Calculated properties

Zn5PdIr (space group P4/mmm, no. 123) by DFT-r2SCAN => unscreened Drude plasma frequency ħω_p 7.00 eV, lowest of the three principal unscreened plasma energies 6.35 eV, lowest bulk plasmon energy 13.46 eV, quasi-static Q_LSPR (−ε_1/ε_2) at 633 nm 0.76, solar-weighted absorptance of an optically thick sample 30 %, T_vis of a 10 nm film 33 %
Mg2PtGa6 (space group C2/m) by DFT-r2SCAN => unscreened Drude plasma frequency ħω_p 6.11 eV, lowest of the three principal unscreened plasma energies 5.26 eV, lowest bulk plasmon energy 14.66 eV, quasi-static Q_LSPR (−ε_1/ε_2) at 633 nm 0.47, solar-weighted absorptance of an optically thick sample 28 %, T_vis of a 10 nm film 15 %
Y5GeTe5 (space group C2/m) by r2SCAN+rVV10 => unscreened Drude plasma frequency ħω_p 2.69 eV, lowest of the three principal unscreened plasma energies 2.43 eV, lowest bulk plasmon energy 0.94 eV, width of the transparency window above the plasmon 0.34 eV, solar-weighted absorptance of an optically thick sample 68 %, T_vis of a 10 nm film 54 %
Ni5BaP2 (space group Immm, no. 71) by DFT-r2SCAN => unscreened Drude plasma frequency ħω_p 3.05 eV, lowest of the three principal unscreened plasma energies 1.85 eV, lowest bulk plasmon energy 12.80 eV, solar-weighted absorptance of an optically thick sample 47 %, T_vis of a 10 nm film 30 %, spectral extent of optical hyperbolicity 0.00 eV
AuYP2 (space group P4/nmm, no. 129) by DFT-r2SCAN => unscreened Drude plasma frequency ħω_p 4.90 eV, lowest of the three principal unscreened plasma energies 1.32 eV, lowest bulk plasmon energy 16.58 eV, solar-weighted absorptance of an optically thick sample 46 %, T_vis of a 10 nm film 31 %, spectral extent of optical hyperbolicity 0.71 eV
Sr2Ag4AuZn3 (space group P-4m2) by DFT-r2SCAN => unscreened Drude plasma frequency ħω_p 5.53 eV, lowest of the three principal unscreened plasma energies 4.75 eV, lowest bulk plasmon energy 8.28 eV, quasi-static Q_LSPR (−ε_1/ε_2) at 633 nm 1.2, solar-weighted absorptance of an optically thick sample 22 %, T_vis of a 10 nm film 34 %
GdBi (space group Fm-3m) by r2SCAN+rVV10 => unscreened Drude plasma frequency ħω_p 1.85 eV, lowest bulk plasmon energy 12.84 eV, solar-weighted absorptance of an optically thick sample 58 %, T_vis of a 10 nm film 34 %, average interband contribution to Im(ε) in the 800–2500 nm range 11
VEu2O4 (space group C2/m, no. 12) by r2SCAN+U => unscreened Drude plasma frequency ħω_p 1.30 eV, lowest of the three principal unscreened plasma energies 0.57 eV, lowest bulk plasmon energy 1.64 eV, width of the transparency window above the plasmon 1.52 eV, solar-weighted absorptance of an optically thick sample 79 %, T_vis of a 10 nm film 94 %
Zn4AuCu15 (space group P4/mmm, no. 123) by DFT-r2SCAN => unscreened Drude plasma frequency ħω_p 7.73 eV, lowest of the three principal unscreened plasma energies 7.13 eV, lowest bulk plasmon energy 10.08 eV, quasi-static Q_LSPR (−ε_1/ε_2) at 633 nm 2.9, solar-weighted absorptance of an optically thick sample 17 %, T_vis of a 10 nm film 46 %
ScZr2Al2 (space group P4/mbm) by DFT-r2SCAN => unscreened Drude plasma frequency ħω_p 3.48 eV, lowest of the three principal unscreened plasma energies 2.33 eV, lowest bulk plasmon energy 15.50 eV, solar-weighted absorptance of an optically thick sample 48 %, T_vis of a 10 nm film 37 %, spectral extent of optical hyperbolicity 0.00 eV
AlCuCaBa (space group R3m, no. 160) by r2SCAN+rVV10 => unscreened Drude plasma frequency ħω_p 3.16 eV, lowest of the three principal unscreened plasma energies 2.14 eV, lowest bulk plasmon energy 8.83 eV, quasi-static Q_LSPR (−ε_1/ε_2) at 633 nm 1.1, solar-weighted absorptance of an optically thick sample 35 %, T_vis of a 10 nm film 50 %
AlAg5La6 (space group Cmmm, no. 65) by DFT-r2SCAN => unscreened Drude plasma frequency ħω_p 3.05 eV, lowest bulk plasmon energy 10.97 eV, quasi-static Q_LSPR (−ε_1/ε_2) at 633 nm 0.37, solar-weighted absorptance of an optically thick sample 41 %, T_vis of a 10 nm film 33 %, spectral extent of optical hyperbolicity 0.00 eV
Ni2SrSb2 (space group I4/mmm, no. 139) by DFT-r2SCAN => unscreened Drude plasma frequency ħω_p 4.65 eV, lowest of the three principal unscreened plasma energies 4.36 eV, lowest bulk plasmon energy 2.42 eV, width of the transparency window above the plasmon 0.00 eV, quasi-static Q_LSPR (−ε_1/ε_2) at 633 nm 0.18, solar-weighted absorptance of an optically thick sample 48 %
Pd4Lu3 (space group R-3, no. 148) by DFT-r2SCAN => unscreened Drude plasma frequency ħω_p 3.37 eV, lowest of the three principal unscreened plasma energies 3.29 eV, lowest bulk plasmon energy 11.71 eV, quasi-static Q_LSPR (−ε_1/ε_2) at 633 nm 0.55, solar-weighted absorptance of an optically thick sample 39 %, T_vis of a 10 nm film 41 %
Cu3Mg (space group I4/mmm, no. 139) by DFT-r2SCAN => unscreened Drude plasma frequency ħω_p 8.63 eV, lowest of the three principal unscreened plasma energies 8.51 eV, lowest bulk plasmon energy 10.22 eV, quasi-static Q_LSPR (−ε_1/ε_2) at 633 nm 4.0, solar-weighted absorptance of an optically thick sample 19 %, T_vis of a 10 nm film 54 %
Zn2Ca4Ba (space group Cmmm, no. 65) by DFT-r2SCAN => unscreened Drude plasma frequency ħω_p 2.71 eV, lowest of the three principal unscreened plasma energies 2.45 eV, lowest bulk plasmon energy 8.61 eV, quasi-static Q_LSPR (−ε_1/ε_2) at 633 nm 1.2, solar-weighted absorptance of an optically thick sample 35 %, T_vis of a 10 nm film 54 %
InV6Ge (space group Pm-3, no. 200) by DFT-r2SCAN => unscreened Drude plasma frequency ħω_p 1.84 eV, lowest bulk plasmon energy 18.50 eV, solar-weighted absorptance of an optically thick sample 43 %, T_vis of a 10 nm film 16 %, average interband contribution to Im(ε) in the 800–2500 nm range 42
Pd8Ca3Sb (space group R3m, no. 160) by DFT-r2SCAN => unscreened Drude plasma frequency ħω_p 2.89 eV, lowest of the three principal unscreened plasma energies 2.47 eV, lowest bulk plasmon energy 9.10 eV, quasi-static Q_LSPR (−ε_1/ε_2) at 633 nm 0.26, solar-weighted absorptance of an optically thick sample 42 %, T_vis of a 10 nm film 28 %
Ag7Mg2Sr3 (space group R-3m, no. 166) by DFT-r2SCAN => unscreened Drude plasma frequency ħω_p 4.31 eV, lowest of the three principal unscreened plasma energies 3.85 eV, lowest bulk plasmon energy 8.31 eV, quasi-static Q_LSPR (−ε_1/ε_2) at 633 nm 2.2, solar-weighted absorptance of an optically thick sample 19 %, T_vis of a 10 nm film 48 %
Ir (iridium) (space group R-3m, no. 166) by DFT-r2SCAN => unscreened Drude plasma frequency ħω_p 9.43 eV, lowest of the three principal unscreened plasma energies 7.57 eV, lowest bulk plasmon energy 13.56 eV, quasi-static Q_LSPR (−ε_1/ε_2) at 633 nm 0.41, solar-weighted absorptance of an optically thick sample 24 %, T_vis of a 10 nm film 10 %
SnY3B (space group Pm-3m, no. 221) by DFT-r2SCAN => unscreened Drude plasma frequency ħω_p 1.78 eV, lowest bulk plasmon energy 13.51 eV, solar-weighted absorptance of an optically thick sample 54 %, T_vis of a 10 nm film 30 %, average interband contribution to Im(ε) in the 800–2500 nm range 18
Mg2NiIr3Ge4 (space group P-4m2) by DFT-r2SCAN => unscreened Drude plasma frequency ħω_p 3.84 eV, lowest of the three principal unscreened plasma energies 2.88 eV, lowest bulk plasmon energy 18.40 eV, quasi-static Q_LSPR (−ε_1/ε_2) at 633 nm 0.14, solar-weighted absorptance of an optically thick sample 39 %, T_vis of a 10 nm film 24 %
Ga7RhSr2 (space group P-4m2, no. 115) by DFT-r2SCAN => unscreened Drude plasma frequency ħω_p 4.72 eV, lowest of the three principal unscreened plasma energies 3.56 eV, lowest bulk plasmon energy 13.17 eV, quasi-static Q_LSPR (−ε_1/ε_2) at 633 nm 0.00, solar-weighted absorptance of an optically thick sample 39 %, T_vis of a 10 nm film 18 %
RhAuZn2 (space group P4/mmm) by DFT-r2SCAN => unscreened Drude plasma frequency ħω_p 5.77 eV, lowest of the three principal unscreened plasma energies 4.88 eV, lowest bulk plasmon energy 12.53 eV, quasi-static Q_LSPR (−ε_1/ε_2) at 633 nm 0.68, solar-weighted absorptance of an optically thick sample 35 %, T_vis of a 10 nm film 31 %
CrZnAl2 (space group I4/mmm) by DFT-r2SCAN => unscreened Drude plasma frequency ħω_p 3.77 eV, lowest bulk plasmon energy 15.86 eV, solar-weighted absorptance of an optically thick sample 44 %, T_vis of a 10 nm film 14 %, average interband contribution to Im(ε) in the 800–2500 nm range 30
RhVTa (space group Amm2, no. 38) by DFT-r2SCAN => unscreened Drude plasma frequency ħω_p 2.29 eV, lowest of the three principal unscreened plasma energies 2.16 eV, lowest bulk plasmon energy 18.09 eV, solar-weighted absorptance of an optically thick sample 37 %, T_vis of a 10 nm film 14 %, spectral extent of optical hyperbolicity 0.00 eV
MoW2B (space group Cmcm, no. 63) by DFT-r2SCAN => unscreened Drude plasma frequency ħω_p 4.43 eV, lowest of the three principal unscreened plasma energies 3.98 eV, solar-weighted absorptance of an optically thick sample 39 %, T_vis of a 10 nm film 15 %, spectral extent of optical hyperbolicity 0.00 eV, average interband contribution to Im(ε) in the 800–2500 nm range 47
Zn3Cu9Ca2 (space group C222, no. 21) by DFT-r2SCAN => unscreened Drude plasma frequency ħω_p 5.48 eV, lowest bulk plasmon energy 12.15 eV, quasi-static Q_LSPR (−ε_1/ε_2) at 633 nm 1.5, solar-weighted absorptance of an optically thick sample 26 %, T_vis of a 10 nm film 36 %, spectral extent of optical hyperbolicity 0.00 eV
ZnCu2La3 (space group Cmmm, no. 65) by DFT-r2SCAN => unscreened Drude plasma frequency ħω_p 4.39 eV, lowest of the three principal unscreened plasma energies 4.20 eV, lowest bulk plasmon energy 11.56 eV, quasi-static Q_LSPR (−ε_1/ε_2) at 633 nm 0.13, solar-weighted absorptance of an optically thick sample 39 %, T_vis of a 10 nm film 26 %
Zr5Si3B (space group P6_3/mcm, no. 193) by DFT-r2SCAN => unscreened Drude plasma frequency ħω_p 2.76 eV, lowest of the three principal unscreened plasma energies 2.07 eV, lowest bulk plasmon energy 17.63 eV, solar-weighted absorptance of an optically thick sample 49 %, T_vis of a 10 nm film 22 %, spectral extent of optical hyperbolicity 0.00 eV
Cu3S2 (space group Cm) by DFT-r2SCAN => unscreened Drude plasma frequency ħω_p 3.37 eV, lowest of the three principal unscreened plasma energies 2.55 eV, lowest bulk plasmon energy 1.70 eV, width of the transparency window above the plasmon 0.03 eV, solar-weighted absorptance of an optically thick sample 61 %, T_vis of a 10 nm film 77 %
InV2C (space group R-3m, no. 166) by DFT-r2SCAN => unscreened Drude plasma frequency ħω_p 3.06 eV, lowest bulk plasmon energy 12.82 eV, solar-weighted absorptance of an optically thick sample 45 %, T_vis of a 10 nm film 19 %, average interband contribution to Im(ε) in the 800–2500 nm range 33